DFT results

Task: estimate the r²SCAN+rVV10 result for the point defect V(As)[0] in anorpiment (As2S3) (under As-rich conditions, 2i site with fractional coordinates 0.39, 0.36, 0.67).
Answer: formation energy 1.68 eV